Q: What does r²SCAN give for a substitutional yttrium impurity at the lanthanum site in orthorhombic La₂Pd₃AuAs₄ (C222, orthorhombic) (1 out of 6)?
A: The density of states within about 0.4 eV of the Fermi energy is 0.351 states/eV per atom.

Task: estimate the DFT-LDA result for orthorhombic Mg₂Ir₂LiZn₃ (C222, orthorhombic).
Answer: density of states within about 0.4 eV of the Fermi energy 0.356 states/eV per atom

Q: What does r²SCAN give for a substitutional chlorine impurity at the fluorine site (2-fold site) in tetragonal CaAg₅F₈ (I4̄, tetragonal) (1 out of 16)?
A: The density of states within about 0.4 eV of the Fermi energy is 0.411 states/eV per atom.

Q: What does r²SCAN give for a neutral vacant niobium site in trigonal Hf₃Ta₂NbN₆ (P3m1, trigonal) (48 atoms/cell)?
A: The density of states within about 0.4 eV of the Fermi energy is 0.253 states/eV per atom.

Task: estimate the BEEF-vdW result for a neutral vacant rhodium site (11-fold site) in hexagonal SrRh₆GeAs₃ (P6̄m2, hexagonal) (33 atoms/cell).
Answer: density of states within about 0.4 eV of the Fermi energy 0.475 states/eV per atom

Q: What does r2SCAN+SOC give for a neutral vacant iridium site in tetragonal Ti₂IrRh₉ (P4/mmm, tetragonal) (48 atoms/cell)?
A: The density of states within about 0.4 eV of the Fermi energy is 0.870 states/eV per atom.

Q: What does HISS give for monoclinic ordered Pt₂Al₂.₅In₀.₅ (Cm, monoclinic)?
A: The density of states within about 0.4 eV of the Fermi energy is 0.154 states/eV per atom.

Task: estimate the GGA-PBEsol result for a neutral Ir vacancy (site 1 of 2) in Ir3CuAl4 (P4/mmm) (32-atom cell).
Answer: density of states within about 0.4 eV of the Fermi energy 0.245 states/eV per atom

Q: What does r²SCAN give for Zr3GaN2 (P63/mmc)?
A: The density of states within about 0.4 eV of the Fermi energy is 0.411 states/eV per atom.

Q: What does r²SCAN give for Mn2IrCo2NiGa2 (P-4m2)?
A: The density of states within about 0.4 eV of the Fermi energy is 0.425 states/eV per atom, the degree of spin polarisation around EF is 28.02 % and the largest on-site spin moment is 3.432 μB.

Task: estimate the r²SCAN result for a substitutional calcium impurity at the hafnium site in monoclinic hafnium disilicide (C2/c, monoclinic) (1 out of 10).
Answer: density of states within about 0.4 eV of the Fermi energy 0.184 states/eV per atom

Q: What does r2SCAN+rVV10 give for tetragonal Sr₃Co₂O₄Cl₂ (I4/mmm, tetragonal)?
A: The density of states within about 0.4 eV of the Fermi energy is 0.317 states/eV per atom, the degree of spin polarisation around EF is -68.87 % and the largest on-site spin moment is 2.235 μB.

Q: What does HSE give for a substitutional tin impurity at the magnesium site in tetragonal Mg₂ZnGa₉ (P4/mmm, tetragonal) (1 out of 4)?
A: The density of states within about 0.4 eV of the Fermi energy is 0.311 states/eV per atom.

Task: estimate the mBEEF result for a neutral vacant lanthanum site (site 4 of 5) in tetragonal MgLa₁₄Bi (P4/mmm, tetragonal) (32 atoms/cell).
Answer: density of states within about 0.4 eV of the Fermi energy 1.479 states/eV per atom

Task: estimate the GGA-PBEsol result for a neutral vacant titanium site (next to 6 Al and 8 Ti) in rhombohedral Ti₃Al₂ (R3̄m, rhombohedral) (35 atoms/cell).
Answer: density of states within about 0.4 eV of the Fermi energy 0.997 states/eV per atom, net spin magnetic moment per cell 0.000 μB and largest on-site spin moment 0.000 μB

Task: estimate the DFT-LDA result for trigonal Nb₁₀Si₇ (P3̄1m, trigonal).
Answer: density of states within about 0.4 eV of the Fermi energy 0.507 states/eV per atom

Q: What does OFR2 give for trigonal NbMo₃Se₆Te₂ (P3m1, trigonal)?
A: The density of states within about 0.4 eV of the Fermi energy is 0.258 states/eV per atom.

Q: What does r2SCAN+SOC give for orthorhombic HfPd₂Cu (Pmmn, orthorhombic)?
A: The density of states within about 0.4 eV of the Fermi energy is 0.391 states/eV per atom.

Q: What does HSE12s give for tetragonal NbPt₆Sn (P4/mmm, tetragonal)?
A: The density of states within about 0.4 eV of the Fermi energy is 0.439 states/eV per atom.

Q: What does DFT-LDA give for substitutional silver in iridium (6.25% Ag doping)?
A: The density of states within about 0.4 eV of the Fermi energy is 0.970 states/eV per atom.

Task: estimate the r2SCAN+SOC result for Sn substituting for Zr in Hf3Zr2C2N3 (C2/m) (1 in 6).
Answer: density of states within about 0.4 eV of the Fermi energy 0.230 states/eV per atom

Q: What does HSE give for orthorhombic Ti₂Rh₅Si (Pbam, orthorhombic)?
A: The density of states within about 0.4 eV of the Fermi energy is 0.289 states/eV per atom, the modulus of rigidity (Hill average) is 116.3 GPa, the Hill-averaged Young's modulus is 303.0 GPa and the Poisson's ratio (Voigt–Reuss–Hill average) is 0.303.

Task: estimate the HSEsol result for a substitutional selenium impurity at the oxygen site in tetragonal La₂BiO₂ (I4/mmm, tetragonal) (1 out of 10).
Answer: density of states within about 0.4 eV of the Fermi energy 0.153 states/eV per atom

Q: What does HISS give for trigonal Nb₃V₂C₂N₃ (P3m1, trigonal)?
A: The density of states within about 0.4 eV of the Fermi energy is 0.364 states/eV per atom.